First-principles data

Within HSE06 ΔSCF on r²SCAN+rVV10 geometries, an O atom (bonded to C and Hf; one of 3 alike) of intact adsorbed Hf(OMe)4 on am-SiO2 with a surface OH concentration of 4.1 per nm² (adsorbed at an areal density of 0.69/nm²) (remark: its lab check passed, but had no case like this; one small patch, and a learned potential made the glass; the surface is metastable, as it has a lower form) is found to have an O 1s core-electron binding energy (CEBE) from the adsorbate-free substrate's vacuum level on a scale anchored to one measured line of 536.74 eV and an E_B(O 1s) − E_B(substrate O 1s) of -1.43 eV.